DFT results

crystal  space group  system  method  remark  ²⁷Al isotropic hyperfine coupling constant [MHz]  ²⁷Al dipolar hyperfine coupling b (A∥ = a_iso + 2b) [MHz]
θ-Al2O3  C2/m  vacancy of Al next to interstitial H, charge -1, spin 1/2, on the Al site with 4 O at a mean 1.77 Å, about Cs symmetry, nucleus: Al with 6 O at 1.85 to 2.04 Å, 1.89 Å from the atom with the most spin, mean of 2 alike  DD-PBE0 on HSE06 geometries  the isotropic part lacks core polarization  -24.8  1.21
AlN  -  pair made of substitutional Mg on the Al site and substitutional Hf on the Al site, charge +1, spin 1/2, about Cs symmetry, nucleus: Al with 4 N at 1.89 to 1.90 Å, 2.85 Å from the atom with the most spin  DD-PBE0 on HSE06 geometries  the isotropic part lacks core polarization  9.28  0.44